Si(110), with one H on each top Si atom, etch step (*Si)(*SiH)2SiH + H2O(g) → (*Si)(*SiH)SiH(OH) + *SiH2 (H2O breaking the Si-Si chain bond), 1.25 nm² cell; HSE06-D3(BJ)//r2SCAN+rVV10 with a CCSD(T) cluster correction (remark: r2SCAN+rVV10 missed its lab check on barriers); activation energy from the adsorbed state 2.07 eV; barrier height relative to the separated reactants 1.95 eV; E_a,rev 1.73 eV; effective barrier (largest energy rise from an earlier to a later state along the pathway) 2.07 eV
OH-terminated α-cristobalite SiO2(101), 4.9 single SiOH/nm², reaction O-H* + BBr3 → O-BBr2* + HBr (first ligand exchange), 1.63 nm² cell; ωB97M-V//r2SCAN+rVV10 (remark: r2SCAN+rVV10 missed its lab check on barriers); activation energy from the adsorbed state 0.39 eV; transition state energy with respect to the isolated reactants -0.47 eV; activation energy of the reverse reaction starting from the adsorbed products 0.72 eV; E_a,overall incl. desorption (largest energy increase from any state to a later one) 0.39 eV
amorphous HfO2 with 6.7 OH per nm², reaction O-[C5H13O2Si]* + Hf(OtBu)4 → O-Hf(OtBu)3* + [C5H13O2Si]OtBu* (Hf(OtBu)4 = tetrakis(tert-butoxo)hafnium) at a full inhibitor layer of trimethoxy(propyl)silane (bound by Si(nPr)(OMe)3 + H* → SiC5H13O2* + CH4O; 2.5 per nm²), less one molecule per cell,, 1.19 nm² cell; r2SCAN+rVV10 (remark: not checked against measurements; an unconfirmed saddle; crowded by its periodic images; one patch of a glass that a learned potential made); activation barrier from the adsorbed state 1.75 eV
hydroxylated α-Al2O3(0001) with 15.3 bridging OH/nm², reaction O-H* + Hf(MeCp)2Me(OMe) → O-Hf(MeCp)2(OMe)* + CH4 (first ligand exchange), 1.37 nm² cell; RPBE//r2SCAN+rVV10 (remark: r2SCAN+rVV10 missed its lab check on barriers); activation energy from the adsorbed state 2.69 eV; transition state energy with respect to the isolated reactants 3.17 eV; activation energy of the reverse reaction starting from the adsorbed products 2.60 eV; E_a,overall incl. desorption (largest energy increase from any state to a later one) 3.17 eV
OH- and NH-terminated β-Si3N4(0001) (6.0 OH/nm², 6.0 NH/nm²), reaction O-H* + Mo(cht)(CO)3 → O-Mo(CO)3(cht·H)* (Mo(cht)(CO)3 = tricarbonyl(cycloheptatriene)molybdenum), 1.50 nm² cell; HSE06-D3(BJ)//r2SCAN+rVV10 (remark: r2SCAN+rVV10 missed its lab check on barriers; the slab has a lower form); activation barrier from the adsorbed state 1.39 eV; TS energy relative to separated reactants 0.56 eV
H-covered Si(001)-2×1, with its top two layers of Ge, reaction H* + H* → H2(g) (recombinative desorption) at neighbouring atoms of two dimers in one row (Ge-H and Ge-H), 2.36 nm² cell; RPBE//r2SCAN+rVV10 (remark: r2SCAN+rVV10 missed its lab check on barriers); activation energy 1.37 eV; activation energy of the reverse reaction starting from the adsorbed products -0.01 eV; E_a,overall incl. desorption (largest energy increase from any state to a later one) 1.37 eV
clean Si(001)-2x1, one Sn in the nearest non-bonded like site of the top layer, reaction SiH3CH3(g) → SiH2CH3* + H* (dissociative adsorption) at the two atoms of one dimer (bare Si and bare Si), 2.36 nm² cell; RPBE//r2SCAN+rVV10 (remark: r2SCAN+rVV10 missed its lab check on barriers); activation energy from the adsorbed state 0.39 eV; transition state energy with respect to the isolated reactants 0.34 eV; E_a,rev 1.94 eV
Cu (111), bare, reaction HfCp2Me2 → Hf(C5H5)Me2* + C5H5* (HfCp2Me2 = bis(cyclopentadienyl)dimethylhafnium), 0.88 nm² cell; RPBE//r2SCAN+rVV10 (remark: r2SCAN+rVV10 missed its lab check on barriers; crowded by its periodic images); activation barrier from the adsorbed state 2.28 eV; TS energy relative to separated reactants 2.72 eV
(2×1) Ge(100) with one hydrogen atom chemisorbed on each atom of the surface dimers, etch step (*Ge)2(*GeH)GeH + H2O(g) + H2O(g) → (*Ge)(*GeH)GeH(OH) + *GeH + H2O(g) (H2O breaking the Ge-Ge back bond, with a second H2O as the proton's relay), 1.28 nm² cell; RPBE//r2SCAN+rVV10 (remark: r2SCAN+rVV10 missed its lab check on barriers); activation energy from the adsorbed state 1.98 eV; barrier height relative to the separated reactants 2.07 eV; reverse barrier height measured from the adsorbed product state 0.98 eV; effective activation energy E_a,eff (largest rise from any state to any subsequent state, desorption included) 2.07 eV